DFT results

1. non-polar orthorhombic (Pbcn) Hf0.5Zr0.5O2, clamped to the polar phase's (111) plane at +3% biaxial strain, in its own lowest orientation, one quasi-random Hf16Zr16O64 cell: r2SCAN meta-GGA (remark: not checked against measurements) energy referenced to the polar Pca21 film 12.0 meV per formula unit
2. gaseous TaEt, name: ethyltantalum: ωB97M-V//ωB97X-D3(BJ) Ta 6s character of the vertically ionized orbital 77 %, Ta 5d character of the vertically ionized orbital 18 %, rms radius of the orbital vacated by ionization without geometry relaxation 1.9 Å